First-principles data

According to PBEsol, Sc3HfN4 (Cmmm) (remark: without LO-TO splitting) has a top optical phonon of 635 cm-1. According to HSE06, TaCu3 (Pm-3m) (on the lattice of VCu3) (remark: without LO-TO splitting) has a top optical phonon of 168 cm-1. At the r2SCAN level, Br₂CaCl₄SbTl (C2, #5) (uniaxial strain ε = +1.5% along [001]) (remark: without LO-TO splitting) shows a top optical phonon of 240 cm-1. At the PET-OMat-S (machine-learned potential) level, CaSbY (P4/nmm, #129) (remark: without LO-TO splitting) shows a top optical phonon of 179 cm-1. According to HSE06, B₂HfIr₂ (I4/mmm, #139) (remark: without LO-TO splitting) has a top optical phonon of 614 cm-1. According to WC, half-Heusler IrSbTi (remark: without LO-TO splitting) has a top optical phonon of 226 cm-1. At the PET-MAD-S 1.6 (machine-learned potential) level, CuGaGe (P4/nmm, #129) (remark: without LO-TO splitting) shows a top optical phonon of 211 cm-1. According to r2SCAN, BaMg3La2 (P4/mmm) (remark: without LO-TO splitting) has a top optical phonon of 199 cm-1.